1. Cr5Se8 [C2/m], (001) slab, terminated by half a plane of Se over Cr: r2SCAN meta-GGA surface energy per unit area 0.47 J m⁻²
2. Gd4GeO8 [Pnma], (100) surface, ending in 2 O over Gd and Ge: r2SCAN meta-GGA vertical relaxation of surface oxygen (negative towards the centre of the slab) 0.00 Å